Task: estimate the HSE06 on r2SCAN+rVV10 geometries result for a free-standing (100) film of 6 cation layers cut from monoclinic (P21/c) HfO2 (with 3 H2O taken up on each face per 27 Å² cell) (remark: not checked against measurements; some molecules are loosely bound and turn easily; sensitive to the arrangement of H).
Answer: magnitude of the difference between its faces' vacuum levels 1.24 eV and change in ionisation energy from the bare film (from the bulk band edge, mean of both faces) -0.77 eV

Task: estimate the r2SCAN on r2SCAN+rVV10 geometries result for a substrate-free ZrO₂ film 5 cation layers thick, cut parallel to the (111) plane of the monoclinic P21/c crystal (with 3 adsorbed HCl per face in a 49 Å² surface unit cell) (remark: not checked against measurements; sensitive to the arrangement of H).
Answer: magnitude of the difference between its faces' vacuum levels 0.00 eV